According to DFT-r2SCAN, monoclinic Sr2CuAg2 [#12] has an absorption cross section per particle volume (C_abs/V) for a small sphere immersed in water, 400 to 700 nm of 35 μm²/μm³ and an absorption cross section per particle volume (C_abs/V) for a small sphere immersed in water, 700 to 1350 nm of 6.9 μm²/μm³. At the r2SCAN+rVV10 shifted to the HSE06 gap level, triclinic C26H30O10 [#2] shows a refractive index at 589 nm in a direction 42° from the a axis of 1.56, a n(589 nm) at 30° from c of 1.80 and a refractive index n at 28° from [010] (λ = 589 nm) of 2.07. According to r2SCAN+rVV10, triclinic Na3BiO(OH)4·2H2O [#2] has a n(Bi 6s) per atom summed over filled states of 1.7, a Bi 6s-band center vs. VBM (occupied states) of -7.88 eV, a n(Bi 6p) per atom summed over filled states of 1.5, a Bi 6p-band center vs. VBM (occupied states) of -2.83 eV, a n(O 2p) per atom summed over filled states of 5.1 and an O 2p-band center vs. VBM (occupied states) of -2.68 eV. According to DFT-r2SCAN, Y5Mg4Pd [P4/mmm] has a mean Bader effective charge QB of Y of 1.12 e, a mean Bader effective charge QB of Mg of -0.86 e and a mean Bader effective charge QB of Pd of -2.20 e.